amorphous-phase InGaZnO4, O atom (neighbours Ga at 2.03 Å (which has 5 O), In at 2.04 Å (4 O), In at 2.22 Å (6 O); 2.34 Å from the defect) at an O vacancy (charge +2; the missing O was bonded to 2 In and 1 Ga; nearest metals In at 2.3 Å, In at 2.5 Å, Ga at 3.0 Å, In at 3.2 Å and Ga at 3.4 Å), broadened by 1 eV, energy scale aligned to the experimental peak of ZnO
functional: r2SCAN with a full core hole
remark: not checked against measurements; a learned potential made the glass
O K-edge XAS peak cross-section (1st of 4 peaks): 0.79 Mb
peak absorption cross section at the oxygen K edge (2nd peak out of 4): 0.98 Mb
oxygen K-edge X-ray absorption cross section at peak 3 of 4: 0.61 Mb
oxygen K-edge X-ray absorption cross section at peak 4 of 4: 0.61 Mb